PdZn<sub>3</sub> in Cmcm / SG4 / density of states within about 0.2 eV of the Fermi energy: 0.319 states/eV per atom
ScAu<sub>5</sub> in F-43m / DFT-HSE06 (remark: doubtful: the k-mesh, or the interpolation on it, may be too coarse) / density of states within about 0.2 eV of the Fermi energy: 0.519 states/eV per atom
FeMn<sub>3</sub>B<sub>2</sub> in Fmm2, -1% biaxial strain in the (001) plane / rMS-RPBEl / density of states within about 0.2 eV of the Fermi energy: 0.830 states/eV per atom / energy relative to the unstrained structure: 2.574 meV atom⁻¹ / mean in-plane stress σ<sub>∥</sub> (positive = tensile): -5.066 GPa
Hf<sub>4</sub>NiGe in I422 / DFT-PBEsol (remark: doubtful: the average over energy may be far from the value at the Fermi level itself, and can even change the other way) / density of states within about 0.2 eV of the Fermi energy: 1.149 states/eV per atom
BaLaIr in P3m1 / DFT (LDA) / density of states within about 0.2 eV of the Fermi energy: 0.537 states/eV per atom / ⟨v<sub>F</sub>⟩: 3.695 10⁵ m/s
Ti2PdB2 in Cmmm / AM05 / density of states within about 0.2 eV of the Fermi energy: 0.561 states/eV per atom
MoSTe in C2/m, on the lattice of HfSTe / PBEsol+SOC / density of states within about 0.2 eV of the Fermi energy: 0.941 states/eV per atom / largest on-site spin moment: 0.004 μ_B
LuAsTe in P4/nmm / DFT-PBEsol / density of states within about 0.2 eV of the Fermi energy: 0.354 states/eV per atom / G<sub>H</sub>: 41.30 GPa / isotropic Young's modulus in the Voigt–Reuss–Hill (VRH) scheme: 104.9 GPa / C11: 133.8 GPa / C12: 66.66 GPa / C13: 43.60 GPa
1T-TiSe2 in P-3m1, -2.4% uniaxial strain along [1-100] / vdW-DF3-opt1 / density of states within about 0.2 eV of the Fermi energy: 0.333 states/eV per atom / ⟨v<sub>F</sub>⟩: 4.084 10⁵ m/s / energy relative to the unstrained structure: 4.165 meV atom⁻¹ / uniaxial tensile stress (negative in compression): -2.557 GPa
Ti4MoWC4 in Pm, +1.5% biaxial strain in the (001) plane / DFT-HSE06 / density of states within about 0.2 eV of the Fermi energy: 0.221 states/eV per atom / energy relative to the unstrained structure: 8.476 meV atom⁻¹ / mean in-plane stress σ<sub>∥</sub> (positive = tensile): 7.352 GPa
RuSeF in P3m1 / r2SCAN-L / density of states within about 0.2 eV of the Fermi energy: 0.573 states/eV per atom / ⟨v<sub>F</sub>⟩: 2.147 10⁵ m/s / spin polarization near the Fermi level: -97.85 % / largest on-site spin moment: 0.975 μ_B
Hf<sub>2</sub>ZrSeTe<sub>5</sub> in P3m1 / HISS+SOC / density of states within about 0.2 eV of the Fermi energy: 0.108 states/eV per atom
Mg4Pd2GaAl in P-6m2 / r2SCAN-L / density of states within about 0.2 eV of the Fermi energy: 0.309 states/eV per atom
ScMo<sub>5</sub> in C2/m, +1.5% biaxial strain in the (001) plane, other dimensions held / DFT-HSE06 / density of states within about 0.2 eV of the Fermi energy: 0.561 states/eV per atom / energy relative to the unstrained structure: 11.44 meV atom⁻¹ / mean in-plane stress σ<sub>∥</sub> (positive = tensile): 7.316 GPa
Mg2Sc2Ag3 in R-3m / DFT-PBEsol / density of states within about 0.2 eV of the Fermi energy: 0.555 states/eV per atom / G<sub>H</sub>: 25.30 GPa / isotropic Young's modulus in the Voigt–Reuss–Hill (VRH) scheme: 67.26 GPa / C11: 116.3 GPa / C12: 69.90 GPa / C13: 32.26 GPa
Sc<sub>2</sub>SnTe<sub>4</sub> in Cmmm / r2SCAN+SOC / density of states within about 0.2 eV of the Fermi energy: 0.368 states/eV per atom
NiPd<sub>2</sub>In<sub>3</sub> in P-3m1 / DFT-r2SCAN / density of states within about 0.2 eV of the Fermi energy: 0.376 states/eV per atom
GeNb<sub>2</sub>GaSb<sub>2</sub> in P-4m2 / mBEEF / density of states within about 0.2 eV of the Fermi energy: 0.334 states/eV per atom
TiNbCu3Al in Amm2 / DFT (LDA) / density of states within about 0.2 eV of the Fermi energy: 0.844 states/eV per atom
NaAuZn<sub>2</sub>Sn in I4mm, on the lattice of SrAuZn2Sn / DFT-PBEsol / density of states within about 0.2 eV of the Fermi energy: 0.393 states/eV per atom
D022 TiAl<sub>3</sub> / DFT-HSE06 / density of states within about 0.2 eV of the Fermi energy: 0.316 states/eV per atom / ⟨v<sub>F</sub>⟩: 6.416 10⁵ m/s
Zr<sub>4</sub>AgGa in I422, -1.6% uniaxial strain along [100] / DFT-HSE06 / density of states within about 0.2 eV of the Fermi energy: 0.815 states/eV per atom
Hf4CuGa in I422 / DFT (LDA) / density of states within about 0.2 eV of the Fermi energy: 1.023 states/eV per atom
MnSe<sub>2</sub> in P-3m1, on the lattice of MnS2 / rVV10 / density of states within about 0.2 eV of the Fermi energy: 0.616 states/eV per atom / ⟨v<sub>F</sub>⟩: 3.384 10⁵ m/s / spin polarization near the Fermi level: -32.24 % / largest on-site spin moment: 2.549 μ_B; vs measured: unstrained MnSe2 (pyrite, Pa-3): ordered moment 5 μB (for Mn)